DFT results

AgCuIn₂Te₂Se₂ in C2 was studied in r2SCAN+rVV10, where its density equals 5.91 g/cm³, its energy above competing phases equals 26 meV/atom and its cohesive energy equals 3.28 eV/atom. Within r2SCAN+U, ZnAu₂O₄ in I4₁/amd is found to have a density of 8.76 g/cm³ and an energy above competing phases of 91 meV/atom. MgRu2O6 in P42/mnm was studied in r2SCAN, where its density equals 5.60 g/cm³, its energy above competing phases equals -67 meV/atom and its cohesive energy equals 5.01 eV/atom. Within r2SCAN, Cr3Si-type V₃As is found to have a density of 7.26 g/cm³, an energy above competing phases of -96 meV/atom, a cohesive energy of 4.75 eV/atom and a states at Fermi level of 0.40 per eV per atom. CaTbRuH₆ in F-43m was studied in HSE06, where its density equals 5.62 g/cm³ and its energy above competing phases equals 47 meV/atom. DyCo3Si2 in Imma was studied in r2SCAN, where its density equals 8.27 g/cm³, its energy above competing phases equals 21 meV/atom and its states at Fermi level equals 0.26 per eV per atom. Cu₂HgO₄ in C2/m was studied in r2SCAN, where its density equals 6.77 g/cm³, its energy above competing phases equals 91 meV/atom and its cohesive energy equals 3.27 eV/atom. Within r2SCAN, ErBe₁₃ in Fm-3c is found to have a density of 3.61 g/cm³, an energy above competing phases of -91 meV/atom and a states at Fermi level of 0.17 per eV per atom. In the lab, it shows a density of 3.543 g/cm³ (X-ray density). KGdCuO₃ in Immm was studied in r2SCAN+U, where its density equals 5.80 g/cm³ and its energy above competing phases equals 125 meV/atom. Within r2SCAN, Sc5MoN6 in C2/m is found to have a density of 5.06 g/cm³, an energy above competing phases of 9 meV/atom, a cohesive energy of 6.45 eV/atom and a states at Fermi level of 0.12 per eV per atom. Sr₂SiS₄ in P2₁ was studied in r2SCAN, where its density equals 3.18 g/cm³, its energy above competing phases equals -61 meV/atom and its cohesive energy equals 4.69 eV/atom. As measured, Sr2SiS4 (monoclinic, P21/m) has a density of 3.23 g/cm³ (X-ray density). Sr₂Ca₂Bi₂O in I4/mmm was studied in r2SCAN, where its density equals 5.69 g/cm³, its energy above competing phases equals -54 meV/atom and its cohesive energy equals 3.94 eV/atom. Within r2SCAN, AgCdInSe₃ in Cm is found to have a density of 5.58 g/cm³, an energy above competing phases of 13 meV/atom and a cohesive energy of 2.92 eV/atom. Within r2SCAN+rVV10, Y₃GaS₆ in Cmc2₁ is found to have a density of 3.88 g/cm³, an energy above competing phases of -10 meV/atom and a cohesive energy of 5.49 eV/atom. β-lithium orthophosphate in Pmn2₁ was studied in r2SCAN, where its density equals 2.50 g/cm³, its energy above competing phases equals -152 meV/atom and its cohesive energy equals 5.01 eV/atom. In the lab, it shows a density of 2.48 g/cm³ (lithiophosphate, X-ray). Within r2SCAN+U, Ba₂CrVO₆ in P6₃/mmc is found to have a density of 6.26 g/cm³ and an energy above competing phases of 114 meV/atom. monteponite (cadmium monoxide) was studied in r2SCAN, where its density equals 8.18 g/cm³, its energy above competing phases equals -339 meV/atom and its cohesive energy equals 3.21 eV/atom. Experiment gives it a density of 8.15 g/cm³ (rock-salt) and a cohesive energy of 3.1916 eV per atom (cubic, 0 K). Within r2SCAN+rVV10, BiIn3S6 in P21/m is found to have a density of 5.36 g/cm³, an energy above competing phases of 25 meV/atom and a cohesive energy of 3.55 eV/atom. Within r2SCAN, lanthanum(III) tungstate in C2/c is found to have a density of 6.56 g/cm³, an energy above competing phases of -1 meV/atom and a cohesive energy of 6.74 eV/atom. In the lab, it shows a density of 6570 kg/m³. Within rev-vdW-DF2, SiSe in Cmc21 is found to have a density of 3.66 g/cm³ and an energy above competing phases of 37 meV/atom. BaLaCuO₂(BO₃) in P4bm was studied in r2SCAN, where its density equals 6.12 g/cm³, its energy above competing phases equals -16 meV/atom and its cohesive energy equals 6.09 eV/atom. Y₂AgS in R-3m was studied in r2SCAN, where its density equals 5.55 g/cm³, its energy above competing phases equals 90 meV/atom, its cohesive energy equals 4.72 eV/atom and its states at Fermi level equals 0.61 per eV per atom. Within r2SCAN+rVV10, BaSeO3 in P21/m is found to have a density of 5.14 g/cm³, an energy above competing phases of -142 meV/atom and a cohesive energy of 4.82 eV/atom. Within r2SCAN, orthorhombic rhodium monogermanide is found to have a density of 9.65 g/cm³, an energy above competing phases of -58 meV/atom, a cohesive energy of 5.22 eV/atom and a states at Fermi level of 0.46 per eV per atom. When it is measured, the density is 9.7 g/cm³ (experimental, not X-ray).